Within PBE+D3(BJ), Sn substituting for Ga (site 2 of 6) in In2Ga6TeSe7 (space group P3m1) (5.56% Sn) (remark: doubtful) is found to have a total magnetic moment per cell of 0.245 μB and a largest single-site spin moment (m_max) of 0.033 μB. Au replacing Cd in CdI4Pb (space group P3m1) (1/4 substitution) was studied in DFT-LDA (remark: doubtful), where its total magnetic moment per cell equals 0.205 μB and its largest single-site spin moment (m_max) equals 0.048 μB. Within DFT-LDA, Cd replacing Ga in GaInO4Zn (space group R3m) (1/4 substitution) (remark: doubtful: the moment doesn't fit the electron count, so bands are partly filled on this k-mesh) is found to have a total magnetic moment per cell of 0.786 μB and a largest single-site spin moment (m_max) of 0.164 μB. Within PBEsol+D3(BJ), Al replacing Si (6-fold site) in Ge3N8Si2Sn (space group R3m) (1/4 substitution) (remark: doubtful: the run may have ended in a false, metastable or unconverged electronic or spin state) is found to have a total magnetic moment per cell of 0.000 μB and a largest single-site spin moment (m_max) of 0.000 μB. Sn replacing Sb in Al3As2Sb (space group P3m1) (1/4 substitution) was studied in DFT (PBEsol) (remark: doubtful: the moment doesn't fit the electron count, so bands are partly filled on this k-mesh), where its total magnetic moment per cell equals 0.555 μB and its largest single-site spin moment (m_max) equals 0.117 μB. Within DFT (PBEsol), the neutral Pt vacancy in L12 MnPt3 (calculated in a cell of 32 atoms) (remark: doubtful) is found to have a total magnetic moment per cell of 33.1 μB. The neutral Al vacancy (site 4 of 4) in Al4As2GaInP4 (space group C2) (calculated in a cell of 48 atoms) was studied in DFT (PBEsol) (remark: doubtful), where its total magnetic moment per cell equals 0.238 μB and its largest single-site spin moment (m_max) equals 0.022 μB. The neutral Ca vacancy in a sheet of CaH2O2 (calculated in a cell of 35 atoms) was studied in r2SCAN meta-GGA, where its total magnetic moment per cell equals 2 μB and its largest single-site spin moment (m_max) equals 0.264 μB. Within PBEsol0, Al replacing Pt in Na2O3Pt (space group Fddd) (1/4 substitution) (remark: doubtful) is found to have a total magnetic moment per cell of 1 μB. Within rVV10, a substitutional P dopant (site 1 of 2) in graphite (C) (space group P63/mmc) (1/48 substitution) (remark: doubtful) is found to have a total magnetic moment per cell of 0.281 μB and a largest single-site spin moment (m_max) of 0.017 μB. Within DFT (PBEsol), Nb replacing Ti in HfS4Ti (space group P-3m1) (1/4 substitution) (remark: doubtful) is found to have a total magnetic moment per cell of 0.070 μB and a largest single-site spin moment (m_max) of 0.033 μB. Mg replacing Al in alpha-AgAlO2 (1/7 substitution) was studied in DFT (PBE), where its total magnetic moment per cell equals 0.999 μB and its largest single-site spin moment (m_max) equals 0.080 μB.